First-principles data

formula, system, functional, remark, result
low-cristobalite SiO2(101) carrying 4.9 single silanol (≡Si–OH) sites per nm², "etch step (*O)2ZrF2 + HCl(g) → (*O)ZrClF2···*OH (HCl adding across the Zr-O back bond; once the site has reacted with 1 HF; Zr in place of the reacting Si atom; the site also has a dative bond to *OH), 1.63 nm² cell", r²SCAN+rVV10, charges from the smooth valence density, Bader charge of the reacting Zr atom at the transition state 2.74 e; Bader charge of the reacting O atom at the transition state -1.46 e; Bader charge of the reacting Cl atom at the transition state -0.53 e; Bader charge of the reacting H atom at the transition state 0.48 e
clean (-111)-oriented slab of monoclinic ZrO2, "etch step CCl4(g) → CCl3 (near the surface, with no covalent bond to it) + Cl (on 1 Zr), where the CCl3 is held as a cation (CCl4 breaking its C-Cl bond), 1.33 nm² cell", r²SCAN+rVV10, -, Bader charge of the reacting Zr atom at the transition state 2.64 e; Bader charge of the reacting O atom at the transition state -1.33 e; Bader charge of the reacting C atom at the transition state 0.47 e; Bader charge of the reacting Cl atom at the transition state -0.70 e
β-ZrF4(100), "ligand transfer F* + AlCl(CH3)2 → CH3* + AlFCl(CH3), which hands CH3 to a top Zr atom (originally bonded to 6 F), 1.54 nm² cell", r²SCAN+rVV10, -, Bader charge of the reacting Zr atom at the transition state 2.77 e; Bader charge of the reacting F atom at the transition state -0.86 e; Bader charge of the reacting Al atom at the transition state 2.45 e; Bader charge of the reacting C atom at the transition state -0.55 e